compound & system & theory & remark & result \\
\hline
GaN (gallium(III) nitride) & Va_Ga-mediated Mg_Ga diffusion, path: the lowest for long-range travel within one plane, charge -4 & DFT (r2SCAN) & the pair may not be bound; a rival form or path lies close; not checked against measurements & lowest eigenvalue of the saddle-point elastic dipole tensor relative to the orientation-averaged ground state (positive for lattice expansion) -11.5 eV; ΔP_2 (ΔP_1 ≤ ΔP_2 ≤ ΔP_3), principal values of the saddle-point elastic dipole minus the orientation-averaged ground-state dipole, positive = expansive -2.9 eV; highest principal value of the activation elastic dipole tensor (saddle point minus orientation-averaged ground state, positive for expansion) 5.5 eV \\
Ge-H cleavage reaction between F⁻(aq) and the Ge(SiH3)(OH)2-H cluster model of SiGe & 3 further explicit waters, etchant at 1 mol/L, associative path & DLPNO-CCSD(T)/CBS//B3LYP-D4 plus ωB97M-V/SMD solvation & this method missed its lab check; the change with temperature is unreliable; ωB97M-V's barriers for Ge and SiGe are far above those from measured etch rates & decadic logarithm of the Eyring–Polanyi rate per bond in s⁻¹ at 80 °C with etchant at 1 mol dm⁻³ -10.2 \\
aqueous conversion of [In(C3H6NO2)(H2O)4]²⁺ (octahedral, singlet, ligand bound by 1 amine N and 1 carboxyl O) to [In(C3H7NO2)(OH)(H2O)4]²⁺ (octahedral, singlet, ligand bound by 1 carboxyl O, protonated at amine N) & balanced by liquid water; ligand, in any protonation state: L-alaninate & r2SCAN-D4/SMD//B3LYP-D4 with no outer waters & not checked against measurements & ΔG°(25 °C) -4.3 kJ/mol \\
(2×1)-reconstructed Si(100) surface with each dimer capped by one NH2 and one H and all NH2 on the same side of the row & band of the symmetric N-H stretch of NH2 bonded to Si (4 modes per cell) at the reacting site before the step N-H* + MoO2Cl2 → N-MoO2Cl* + HCl, 1.2 nm² cell & rev-vdW-DF2 & not checked against measurements & infrared intensity per cell for polarization perpendicular to the surface 14 km/mol \\